formula  system  functional  net spin within the atom's Voronoi cell [electrons]
diamond cubic Si  complex formed by an interstitial F atom and a monovacancy, charge 0, spin 1/2, about Cs symmetry, nucleus: Si with 4 Si at 2.34 to 2.37 Å, 6.06 Å from the atom with the most spin, mean of 2 alike  r2SCAN on HSE06 geometries  0.017